First-principles data

Calculations on CoRh7Al8 (I4/mmm) (dopants on nearby sites) with DFT (PBEsol) yield a mean density of states in a window of roughly ±0.4 eV centred on E_F of 0.352 states/eV per atom and a binding energy E_b of the defect pair (negative for attraction) of -0.046 eV.

Calculations on SrRuP2O8 (C2/m) with SCAN0 (remark: doubtful) yield a theoretical widest gap in the density of states around E_F of 3.316 eV.

With HSE12, we obtain for the (110) surface of Zn2OS (I-42d) (3.5 Å film) a theoretical minimum vertical band gap of 4.426 eV.

With DFT (PBEsol), we obtain for substitutional Co on the Ni site (next to 3 Cu and 9 Ni) in NiCu (R-3m) (6.25% Co doping) (remark: doubtful: the k-mesh, or the interpolation on it, may be too coarse) a net spin magnetisation per cell of 4.895 μB.

With hybrid DFT (HSE06), we obtain for a (10-11) film of RhPt (about 9 Å thick ({533} on the underlying cubic axes), with Co for the outermost Pt) a mean density of states in a window of roughly ±0.2 eV centred on E_F of 0.537 states/eV per atom, a spin polarization around the Fermi energy of -41.74 % and a maximum local spin moment of 2.486 μB.

Calculations on the (100) surface of LaTi2Rh2 (I4/mmm) (4.3 Å slab) with DFT (PBEsol) (remark: doubtful) yield a mean density of states in a window of roughly ±0.2 eV centred on E_F of 1.393 states/eV per atom.

Calculations on a neutral Ni-on-Co antisite in Rb2CoNi2S4 (Fmmm) (36-atom supercell, elemental reference states) with r2SCAN+rVV10 yield a formation energy of -0.3 eV.

Calculations on the (101) surface of TiV3 (P4/nmm) (8.7 Å slab) with PET-MAD-S 1.6 (machine-learned potential) yield a surface formation energy of 2.6 J m-2.

Calculations on La2Ni3AgSi4 (P-4m2) with HSE03 yield a mean density of states in a window of roughly ±0.4 eV centred on E_F of 0.406 states/eV per atom.

Calculations on substitutional Zn on the Co site in full-Heusler FeCo2Ga (25% Zn doping) with DFT (r2SCAN) yield a mean density of states in a window of roughly ±0.4 eV centred on E_F of 0.379 states/eV per atom, a spin polarization around the Fermi energy of -17.62 %, a net spin magnetisation per cell of 9.826 μB and a maximum local spin moment of 2.920 μB.

With PET-OMat-S (machine-learned potential), we obtain for substitutional Cr on the Pt site in Cr3Si-type Nb3Pt (1 in every 8 substituted) a substitutional energy of 2.0 eV.

With SG4, we obtain for substitutional Li on the Mg site (site 2 of 3) in Mg3Cd3SSe5 (Cm) (1 in every 9 substituted) a substitutional energy of 1.5 eV.

Calculations on a neutral Ir vacancy defect (next to 4 Ir, 4 W and 4 Zn) in W2Ir3Zn (P4/mmm) (24-atom supercell, elemental reference states) with DFT (r2SCAN) yield a formation energy of 2.4 eV.

With hybrid DFT (HSE06), we obtain for a neutral Se vacancy defect (site 2 of 4) in a sheet of Hf2TiSe4Te2 (27-atom supercell) (remark: doubtful) a work function φ of 4.7 eV.

Calculations on substitutional Ra on the K site in rhombohedral KNbO3 (R3m) (1 in every 7 substituted) with DFT (r2SCAN) yield a substitutional energy of -1.4 eV.

Calculations on substitutional Te on the I site (next to 2 In, 1 Na and 3 Rb) in Rb2NaInI4 (P2/m) (1 in every 16 substituted) with hybrid DFT (HSE06) yield a lattice constant a of 8.707 Å, a lattice constant b of 5.007 Å, a lattice constant c of 8.673 Å, a mean dopant-site bond length (CN = 6) of 3.444 Å and a relative change in volume per atom of -1.437 %.

Calculations on the (010) surface of NaO (Immm) (9.7 Å slab) with DFT (PBEsol) yield a theoretical minimum vertical band gap of 1.554 eV.

Calculations on Y5ZrSb6 (C2/m) with DFT (r2SCAN) yield a lattice constant a of 7.519 Å, a lattice constant b of 13.01 Å, a lattice constant c of 7.512 Å, a density of 6.071 g/cc, an average distance from each atom to its closest neighbor of 3.023 Å and a β (conventional cell) of 109.6 °.

Calculations on Zn substituting for Hg in HgWO4 (C2/c) (1 in 4) with DFT (r2SCAN) yield a substitutional energy of -1.9 eV.

With DFT (PBEsol), we obtain for a neutral Zr vacancy in HfZrV4 (F-43m) (24-atom cell) a mean density of states in a window of roughly ±0.4 eV centred on E_F of 1.483 states/eV per atom.

With DFT (r2SCAN), we obtain for substitutional vanadium on the Mn site in MnFePtNi5 (Pmmm) (1 in every 4 substituted) a substitutional energy of 0.4 eV.

Calculations on Al substituting for In (14-fold site) in LaY2In3 (P4/mmm) (1 in 12) with BEEF-vdW (remark: doubtful: it includes the strain energy of another functional's geometry) yield a substitutional energy of 0.2 eV.

With PET-OMAD-S (machine-learned potential), we obtain for Pd5Ag4Zn (P4/mmm) an E_form of -0.1 eV per atom.

Calculations on CdHg3SeS3 (R3m) with PET-MAD-S 1.6 (machine-learned potential) yield a G_Hill of 12.81 GPa, a Hill Young's modulus E_H of 35.56 GPa, a highest Γ-point phonon frequency of the simulation cell of 260.9 cm^-1, a ΔE_mix vs. P-43m CdHg3Se4 and P-43m CdHg3S4 of 3.964 meV/atom, a VRH Poisson's ratio of 0.388 and a longitudinal sound velocity v_l (polycrystalline) of 3.184 km/s.

With r2SCAN+rVV10, we obtain for the (100) surface of W4Mn (I4/m) (10.3 Å slab) a work function φ of 4.2 eV.

With DFT (r2SCAN), we obtain for a neutral Ni vacancy (site 1 of 3) in WNi7 (P-6m2) (24-atom cell, W-rich) a formation energy of 1.4 eV.

With AM05, we obtain for AgRhGeS4 (Imma) a theoretical widest gap in the density of states around E_F of 0.754 eV and a theoretical gap between the highest occupied and lowest unoccupied levels of 0.754 eV.

With r2SCAN+rVV10, we obtain for substitutional Pd on the Ni site (site 2 of 2) in Ni2Cu2Al3 (R3m) (12.5% Pd doping) a mean density of states in a window of roughly ±0.4 eV centred on E_F of 0.497 states/eV per atom.

With HISS, we obtain for the (100) surface of Mn2Fe5Al (I4/mmm) (3.9 Å film) a net magnetic moment μ of 2.7 μB/atom.

With DFT (PBEsol), we obtain for NaAg3Te4O14 (C2/m) a volume of 13 Å³ per atom.

Calculations on a neutral H interstitial in Y3Al2 (P4/mbm) (Al-rich limit, 30-atom supercell) with hybrid DFT (HSE06) (remark: doubtful: it includes the strain energy of another functional's geometry) yield a formation energy of -1.0 eV.

Calculations on substitutional Ta on the Y site in Mg3Y3Ir2Zn (P31m) (1 in every 9 substituted) with r2SCAN+rVV10 yield a mean density of states in a window of roughly ±0.4 eV centred on E_F of 0.630 states/eV per atom.